Calculated properties

r2SCAN predicts that uranic oxide [Pnma] has a decomposition energy (negative if stable) of -80 meV per atom.
PBE gives Cs3TlSn4 [Ama2] a decomposition energy (negative if stable) of -14 meV per atom.
r2SCAN+rVV10 gives copper monochloride [Pnnm] a decomposition energy (negative if stable) of 65 meV per atom.
r2SCAN+U+rVV10 predicts that VTcCl6 [P-1] has a decomposition energy (negative if stable) of 49 meV per atom.
r2SCAN+U+rVV10 gives Fe2O2(OH)Cl [Pmn21] a decomposition energy (negative if stable) of 53 meV per atom.
r2SCAN predicts that LiAgO2 [P4_2/mmc] has a decomposition energy (negative if stable) of -8 meV per atom.
r2SCAN gives Re2NiOs [Ama2] a decomposition energy (negative if stable) of 35 meV per atom.
HSE06 predicts that BeB2C2 [Cc] has a decomposition energy (negative if stable) of 35 meV per atom.
r2SCAN gives NaTaSe2 [P-6m2] a decomposition energy (negative if stable) of 14 meV per atom.
r2SCAN+rVV10 predicts that Rb4PdC16Br6 [Cm] has a decomposition energy (negative if stable) of 32 meV per atom.
r2SCAN+rVV10 gives rubidium cadmium trichloride [P4/mmm] a decomposition energy (negative if stable) of 52 meV per atom.
r2SCAN gives Co6Fe3Si3O16 [C2] a decomposition energy (negative if stable) of 49 meV per atom.
r2SCAN predicts that RhVO4 [P21] has a decomposition energy (negative if stable) of -36 meV per atom.
PBE predicts that Cs6NaBiTe [P-6] has a decomposition energy (negative if stable) of 27 meV per atom.
r2SCAN gives Tl2Hf(BO3)2 [R-3m] a decomposition energy (negative if stable) of -6 meV per atom.
r2SCAN+D4 predicts that IrSe2Br [Pca21] has a decomposition energy (negative if stable) of -84 meV per atom.